Calculated properties

Cu2HgSiSeS3 [No. 31]
functional: r²SCAN+rVV10
volume: 20 Å3/atom

Cd2Sn2SbP3 [C2]
functional: r²SCAN+rVV10
volume: 27 Å3/atom

Y3N2 [No. 166]
functional: r²SCAN+rVV10
volume: 18 Å3/atom

Mg9Si5 [P63/m]
functional: r2SCAN
volume: 19 Å3/atom